Calculated properties

- sinoite (disilicon dinitride oxide), complex of a phosphorus-for-silicon substitution and an aluminum-for-silicon substitution (P_Si–Al_Si), charge +1, spin 1/2, about C1 symmetry, nucleus: Al with 1 O at 1.74 Å and 3 N at 1.79 to 1.92 Å, part of the defect, 1.92 Å from the atom with the most spin: HSE06 quadrupole coupling constant CQ(²⁷Al) 10.8 MHz, EFG asymmetry parameter η 0.89, spin-up minus spin-down electron count in the atom's Voronoi cell -0.004 electrons, s-projected spin magnetization within the atom's PAW sphere -0.003 electrons, atomic p spin population ρp (PAW sphere) -0.006 electrons, d contribution to the site's PAW-sphere spin magnetisation 0.001 electrons
- c-boron nitride, silicon-for-boron substitution (Si_B), charge 0, spin 1/2, about C3v symmetry, nucleus: B with 4 N at 1.55 to 1.57 Å, 2.58 Å from the atom with the most spin, mean of 3 alike: r2SCAN on HSE06 geometries (remark: this charge is never the stable one; the cell is far too small for this state; in a test radical the isotropic part was over 25% off the all-electron value) ¹¹B isotropic HFCC 0.94 MHz, b(¹¹B) (A∥ = a + 2b) 0.73 MHz
- a single Nb adatom on Ag(111): r2SCAN+rVV10 (remark: this method missed its lab check on barriers) lowest hopping diffusion barrier 0.019 eV
- clean (110) surface of molybdenum, band of the symmetric Mo-O stretch of O bonded to C and two Mo (mixed with the Mo-C stretch of C bonded to Co, three Mo and O; one mode per cell) at the reacting site after the step CoCp(CO)2 → Co(C5H5)(CO)* + CO*, 1.1 nm² cell: PBEsol (remark: such values missed their lab check in r2SCAN+rVV10; the product may have lower forms) harmonic wavenumber 354 cm^-1
- loss of one H atom from adsorbed SiH(CH3)3 to the Ir(111) surface, leaving Si(CH3)3* and H*, at a chlorine precoverage of 7.8 atoms per nm², 1.03 nm² cell: rev-vdW-DF2 (remark: this method missed its lab check on clean surfaces' barriers; the search may have missed a lower arrangement of the layer) activation energy from the adsorbed reactant 0.36 eV
- (Y_MoV_Se) pair in suspended monolayer 2H-MoSe2: HSE06 (remark: such values missed their lab check) (-1/-2) thermodynamic transition level above the valence band edge 1.81 eV, (-1/-2) thermodynamic transition level below the conduction band edge 0.16 eV, (-1/-2) charge transition level relative to the vacuum level -3.91 eV
- hydroxylated m-ZrO2(-111) surface at a bridging OH coverage of 4.5 nm⁻², band of the Hf-O stretch of OH bonded to Hf and Zr (mixed with the bend of OH bonded to Hf and Zr; Hf-O stretch of O bonded to Hf and two Zr; one mode per cell) at the reacting site after the step O-H* + HfCl4 → O-HfCl3* + HCl, 1.3 nm² cell: PBEsol (remark: not checked against measurements; the product may have lower forms; less sure, as it couples to atoms that were held; rough, from few k-points) in-plane infrared intensity Ix + Iy per cell 130 km/mol
- α-quartz silicon dioxide in P3_221, complex of a tin-for-silicon substitution and a phosphorus-for-silicon substitution (Sn_Si–P_Si), net spin 1 μB at charge 0 and 0 μB at charge -1, in a metastable form at charge 0: DD-r2SCAN + one-dimensional multiphonon theory with HSE06 coupling (remark: one vibration describes it poorly; such values missed their lab check badly, and real capture can be far faster) σn(T = 300 K) for direct multiphonon capture of an electron at a defect of charge 0 9.5e-21 cm²
- (111) facet of CdF2, reaction CdI* + F* → Cd vacancy + CdFI(g) at a top Cd atom (originally bonded to 7 F), 1.50 nm² cell: ωB97M-V//r2SCAN+rVV10 (remark: not checked against measurements) etch product desorption energy 4.59 eV
- 4H-carborundum, complex of a vanadium-for-silicon substitution and a gallium-for-silicon substitution, 4H polytype, charge -1, spin 1/2, on the hexagonal site of Si and the quasi-cubic site of Si, about Cs symmetry, nucleus: V with 4 C at 1.92 to 1.98 Å, part of the defect and with the most spin: DD-PBE0 on HSE06 geometries (remark: transition-metal guests' couplings missed their lab check; the orbital term is left out, and may be large) isotropic part of the ⁵¹V A tensor -62.4 MHz, b(⁵¹V) (A∥ = a + 2b) -90.6 MHz
- Ga-Zn-O in the amorphous phase (Ga:Zn at. ratio 1:5), O atom (bonded to 4 Zn; 3.25 Å from the defect) at interstitial H (charge -1; as a hydroxyl; nearest metals Zn at 2.3 Å, Zn at 2.4 Å, Zn at 2.5 Å, Ga at 2.5 Å and Zn at 2.7 Å): LAK on r2SCAN geometries (remark: such values missed their lab check; a learned potential made the glass; metals trap two of the electrons, and in HSE06 such forms are almost never as stable as charge +1; includes a lasting rearrangement of the glass) ¹⁷O NMR quadrupolar coupling parameter C_Q 0.98 MHz
- (110) face of bare tungsten, ordered monolayer of the carboxylic acid C13H23F3O2 (R-COOH → RCOO* + ½ H2, R = 12,12,12-trifluorododecyl), 4.72 molecules per nm², 1 per cell: rev-vdW-DF2 (remark: not checked against measurements; a carboxylate has bent over, and binds through its carbon too) reaction energy per molecule relative to the uncoated surface and gas-phase molecules (negative = favorable) -3.18 eV, SAM formation energy per area vs the unfunctionalized surface and gas-phase precursor (favorable when negative) -15.0 eV/nm²
- amorphous InGaZnO4 (a-InGaZnO4), O atom (bonded to 3 In and 1 Zn; 3.20 Å from the defect) at an O vacancy with one H 4.2 Å away (charge -1; as H on metal; the missing O was bonded to 2 In, 1 Ga and 1 Zn; the metals nearest to the vacant site are In at 1.6 Å, In at 2.0 Å, Zn at 2.2 Å, Ga at 3.3 Å and Ga at 3.4 Å): r2SCAN (remark: such values missed their lab check; a learned potential made the glass; metals trap two of the electrons, and in HSE06 such forms are almost never as stable as charge +1) ¹⁷O NMR quadrupolar coupling parameter C_Q 1.41 MHz, EFG asymmetry parameter η 0.42
- V_O near the a-ZrO2/a-SiO2 interface, 2.7 Å into the amorphous SiO2 from interface 2, at a site bonded to 2 Si: HISS (remark: one site in one model; not converged with the cell's size; the same calculation in HSE06 missed its lab check) Fermi level above the amorphous ZrO2 VBM at which charge states +2 and 0 have equal formation energy 3.57 eV
- tetragonal strontium titanium oxide, technetium-for-titanium substitution (Tc_Ti), charge +1, spin 1, about C1 symmetry, nucleus: O with 1 Tc at 1.93 Å, 1 Ti at 2.04 Å and 2 Sr at 2.69 Å, 1.93 Å from the atom with the most spin: r2SCAN on HSE06 geometries (remark: some of the distortion may be the host's own) oxygen-17 quadrupole coupling constant (QCC) -2.16 MHz, spin-up minus spin-down electron count in the atom's Voronoi cell 0.060 electrons
- interstitial H in amorphous In-Mg oxide (In:Mg = 5:1), mean over sites, Fermi level at the conduction band minimum, against ½H2: r2SCAN (remark: a learned potential made the glass; not checked against measurements; some of its traps are shallow in r2SCAN, and may ionise in a larger cell) E^f (q = -1) 1.14 eV
- Al(CH3)2Cl on the Al-terminated (110) surface of Al3Ta precovered with 5.7 I/nm², 1.4 nm² cell: optB88-vdW//rev-vdW-DF2 (remark: the same calculation in rev-vdW-DF2 missed its lab check on clean surfaces) energy of adsorption (negative = exothermic) -1.15 eV
- bare Pt(111), C atom (in C2H5Ga; bonded to 2 H, C and Ga) of reacted GaEt3 (split into C2H5Ga (on Pt) and 2 × C2H5 (on Pt)), coverage 0.94 per nm²: r2SCAN+rVV10 (remark: other products may be lower) d_C-H 1.09 angstrom, bond length d(C-C) 1.53 angstrom, d_C-Ga 1.95 angstrom, z − z(top heavy atom of the adsorbate-free surface) 3.8 angstrom
- substitutional Ir impurity at a lattice site 2.2 Å beneath the (110) surface of Ta: rev-vdW-DF2 z(Ir) − z(top atoms of clean surface) -2.29 angstrom, displacement Δr of Ir from its nominal lattice site 0.04 angstrom, Ir–Ta nearest-neighbour distance 2.73 angstrom, AIM atomic charge q_Ir -1.64 e, largest host-lattice atomic displacement u_max 0.09 angstrom
- 4H-SiC:Mn (P63mc, [Mn] = 1.3×10²¹ cm⁻³, 2.78% of Si sites), periodic array of neutral dopants, site beside 4 C (quasi-cubic), at the undoped r2SCAN lattice, site symmetry 3m, no spin-orbit coupling: HSE06 on r2SCAN geometries (remark: not checked against measurements; another form is close in energy, and other methods may prefer it) theoretical mean energy of the third-lowest majority-spin Mn d level in the gap (above the valence band edge) 2.09 eV, theoretical bottom of the third-lowest majority-spin Mn d level in the gap (above the valence band edge) 2.06 eV, theoretical top of the third-lowest majority-spin Mn d level in the gap (above the valence band edge) 2.11 eV, filling of the third-lowest majority-spin Mn d level in the gap 0.0 %, share on Mn of the third-lowest majority-spin Mn d level in the gap 48 %
- interstitial H in amorphous In-Zn oxide (In:Zn = 1:1), mean over sites: HISS + transition-state theory with r2SCAN prefactors (remark: a learned potential made the glass; not checked against measurements; leaves out hops that are too fast for the theory, which lowers the mean) log10 of the proton hop rate (s⁻¹) to another O, lowest-barrier hop, charge state +1, 400 °C 7.6
- H-passivated Si(100)-2×1 surface made up of H–Si–Si–H dimers, band of the Si-H stretch of SiH bonded to three Si (3 modes per cell) at the reacting site before the step Si-H* + Hf(NEt2)4 → Si-Hf(NEt2)3* + HNEt2, 1.2 nm² cell: r2SCAN+rVV10 (remark: not checked against measurements) IR intensity per cell with the field normal to the surface 53 km/mol
- fluorinated m-HfO2(-111) at a coverage of 18.3 F atoms nm⁻², surface Hf atom (bonded to 4 F and 4 O; 2.2 Å below the adsorbate-free surface's top heavy atom) beside intact adsorbed SiH3(NiPr2), coverage 0.76 per nm²: PBEsol ΔSCF on r2SCAN+rVV10 geometries (remark: its lab check passed, but had no case like this; the surface is metastable, as it has a lower form; a bond of the surface opens; less sure, as electrons probably drifted into a level that the hole pulls down; less sure for a transition metal in a compound) Hf 4f7/2 core-level shift with respect to the substrate line 1.05 eV
- β-Si3N4(0001) with 6.0 NH2/nm² and 6.0 NH/nm², band of the symmetric Ru-C stretch of C bonded to O and Ru (one mode per cell) at the reacting site after the step Ru(chd)(CO)3 → Ru(chd)(CO)2* + CO (chd = 1,3-cyclohexadiene), 1.5 nm² cell: PBEsol (remark: the product may have lower forms) average length of the stretching bonds 1.874 angstrom